Task: estimate the r²SCAN+rVV10 result for CuInSe$_{2}$(110) grown on PbTe(110).
Answer: work of separation 0.486 J/m², shortest distance across 2.87 Å and interface dipole 0.887 eV

Task: estimate the r²SCAN+rVV10 result for P63/mmc Mg(0001) on C2/c Y2GeO5(20-1) (remark: this method failed a lab check: work of separation).
Answer: work of separation 0.864 J/m²

Q: What does r²SCAN give for La4Ni2InB6 (R-3m)?
A: The formation energy is -0.53 eV/atom.

Q: What does r²SCAN+rVV10 with HSE06 band edges give for P63/mmc MoTe2(0001) on Pnma BaCl2(001)?
A: The valence offset (film less substrate) is 2.09 eV and the conduction offset (film less substrate) is -2.95 eV.

Task: estimate the r²SCAN+rVV10 with HSE06 band edges result for a Zr$_{2}$Ni(110) contact to Be$_{2}$C(111) (remark: this method failed a lab check: a barrier's change between two metals on one substrate).
Answer: electron barrier 1.32 eV and hole barrier 0.585 eV

Q: What does r²SCAN+rVV10 give for Pd(111) grown on YVO$_{4}$(100)?
A: The shortest distance across is 2.05 Å and the interface dipole is 0.399 eV.

Q: What does HSE06+SOC give for an Al$_{0.3125}$Ga$_{0.6875}$As$_{0.5}$P$_{0.5}$/GaP$_{0.0625}$As$_{0.9375}$ heterostructure grown on GaAs(001)?
A: The electron barrier from the first layer into the second is -0.165 eV, the hole barrier from the first layer into the second is -0.317 eV, the computed first layer's gap is 1.84 eV and the computed second layer's gap is 1.35 eV.

Q: What does r²SCAN+rVV10 give for P63/mmc Co(10-10) on Pm-3m TiIr3(100)?
A: The work of separation is 5.02 J/m², the shortest distance across is 2.37 Å and the contact potential is -0.293 eV.